Simulation summary

Fm-3m TaN(100)/I4/mmm Sr3Ti2O7(001) stack
functional: r2SCAN+rVV10
minimum interfacial distance: 2.09 Å
dipole potential step across the interface: 1.77 eV

Nb2PS in P-6m2
functional: r²SCAN
E_f: -1.14 eV/atom

Pa-3 MgTe2(100)/R-3c Al2O3(01-12) heterojunction
functional: r2SCAN+rVV10 with HSE06 band edges
VBM of MgTe2 relative to Al2O3: 4.02 eV
CBM of MgTe2 relative to Al2O3: -2.43 eV

R-3m CdCN2(11-20)/P-3m1 SnS2(0001) stack
functional: r2SCAN+rVV10
work of separation (WoS): 0.360 J/m²
minimum interfacial distance: 2.76 Å
dipole potential step across the interface: -0.214 eV

L12 Pt3In
functional: r²SCAN
E_f: -0.43 eV/atom

Fm-3m Pt(111)/P-6m2 WC(10-10) stack
functional: r2SCAN+rVV10
work of separation (WoS): 4.69 J/m²
minimum interfacial distance: 1.99 Å
contact potential Vc: 0.331 eV

Sc5Co2Bi in P4/mmm, tetragonal
functional: r²SCAN
mass density: 5.73 g/cc
energy above the convex hull of competing phases: 5 meV per atom
energy of cohesion: 4.38 eV/atom
electronic density of states at the Fermi level N(EF): 0.41 per eV per atom

P63mc GaN(10-10)/R-3c NaNO3(10-14) stack, fit 2
functional: r2SCAN+rVV10
work of separation (WoS): 0.868 J/m²
minimum interfacial distance: 2.07 Å
dipole potential step across the interface: 0.927 eV

Fm-3m LiF(100) on Immm RbO(011)
functional: r2SCAN+rVV10
work of separation (WoS): 0.190 J/m²
minimum interfacial distance: 2.95 Å
dipole potential step across the interface: 0.108 eV

Fm-3m SrO(100)/Fm-3m LaN(100) stack
functional: r2SCAN+rVV10
work of separation (WoS): 1.55 J/m²
minimum interfacial distance: 2.61 Å
dipole potential step across the interface: -0.888 eV

P63/mmc C(0001)/R3m CsGeI3(11-20) stack
functional: r2SCAN+rVV10
minimum interfacial distance: 3.67 Å
dipole potential step across the interface: -0.0711 eV

F-43m ZnS(110)/Pm-3m LaAlO3(110) heterojunction, fit 2
functional: r2SCAN+rVV10 with HSE06 band edges
VBM of ZnS relative to LaAlO3: 1.51 eV
CBM of ZnS relative to LaAlO3: 0.0443 eV

P63/mmc Ru(10-10)/Cmcm Sr3Sn2O7(100) stack
functional: r2SCAN+rVV10
minimum interfacial distance: 2.10 Å
dipole potential step across the interface: 3.33 eV

R-3m Sr2NBr(10-14)/P4mm BaTiO3(210) heterojunction
functional: r2SCAN+rVV10 with HSE06 band edges
VBM of Sr2NBr relative to BaTiO3: 1.12 eV
CBM of Sr2NBr relative to BaTiO3: 0.718 eV

ThNi4Al in Cmmm, orthorhombic, (201)-oriented surface, spin-restricted
functional: r²SCAN
surface energy: 1.89 J/m²

TiN deposited on BeTe(001)
functional: r²SCAN
γ_int: 1.40 J/m²

I41/a BaWO4(101)/I-42d CuBS2(101) stack
functional: r2SCAN+rVV10
work of separation (WoS): 0.855 J/m²
minimum interfacial distance: 1.90 Å
dipole potential step across the interface: -1.79 eV

CsBeP in P63/mmc, hexagonal
functional: r²SCAN
mass density: 3.93 g/cc
energy above the convex hull of competing phases: 137 meV per atom
energy of cohesion: 3.08 eV/atom

Pbam Y4C5(100)/Fm-3m SrO(100) stack
functional: r2SCAN+rVV10
remark: this method failed a lab check: work of separation
work of separation (WoS): 0.885 J/m²

P42/nmc ZrO2(100)/I41/a CaWO4(001) stack, fit 2
functional: r2SCAN+rVV10
work of separation (WoS): 0.790 J/m²
minimum interfacial distance: 2.27 Å
dipole potential step across the interface: -0.205 eV

P6/mmm YCu5(0001)/P-3m1 Mg3Sb2(10-11) stack
functional: r2SCAN+rVV10
minimum interfacial distance: 2.58 Å
dipole potential step across the interface: 1.35 eV

Mn2FeCoNi2 in P4mm, tetragonal
functional: r²SCAN
shear modulus G: 80 GPa
modulus of elasticity: 206 GPa

PrIr4Ga in P-6m2, hexagonal
functional: r²SCAN
mass density: 15.40 g/cc
energy above the convex hull of competing phases: 30 meV per atom
electronic density of states at the Fermi level N(EF): 0.56 per eV per atom

HfSi3 on amorphous HfO2
functional: r²SCAN
remark: a learned potential made the glass
workfunction of the detached gate metal: 4.19 eV
unrelaxed work of separation: 1.74 J/m²

P63/mmc BN(0001) on P3121 BaZnO2(10-10)
functional: r2SCAN+rVV10 with HSE06 band edges
VBM of BN relative to BaZnO2: 0.377 eV
CBM of BN relative to BaZnO2: 1.91 eV

Nb5S4 in I4/m, tetragonal
functional: r²SCAN
mass density: 6.33 g/cc
energy above the convex hull of competing phases: 12 meV per atom
energy of cohesion: 5.91 eV/atom
electronic density of states at the Fermi level N(EF): 0.53 per eV per atom

Fm-3m YB12(100)/Fm-3m SrO(100) stack
functional: r2SCAN+rVV10
minimum interfacial distance: 1.52 Å
dipole potential step across the interface: 4.25 eV

F-43m ZnS(111)A/P-3m1 SnSe2(0001) heterojunction
functional: r2SCAN+rVV10 with HSE06 band edges
VBM of ZnS relative to SnSe2: 0.629 eV
CBM of ZnS relative to SnSe2: 2.76 eV

I4/mcm RbN3(100)/I-42d CuGaS2(101) stack
functional: r2SCAN+rVV10
work of separation (WoS): 0.496 J/m²
minimum interfacial distance: 2.04 Å
dipole potential step across the interface: -1.83 eV

bilayer GeS
functional: r2SCAN+rVV10
reversible work of separation per unit interface area: 0.454 J/m²
shear stiffness: 42.4 GPa/nm
spacing between the closest atomic planes of the two layers: 2.64 Å

P4mm BaTiO3(100)/Fm-3m BaS(100) heterojunction
functional: r2SCAN+rVV10 with HSE06 band edges
VBM of BaTiO3 relative to BaS: -1.37 eV
CBM of BaTiO3 relative to BaS: -1.15 eV

F-43m InP(111)B on R-3m Bi2Se3(0001)
functional: r2SCAN+rVV10 with HSE06 band edges
VBM of InP relative to Bi2Se3: 0.855 eV
CBM of InP relative to Bi2Se3: 2.02 eV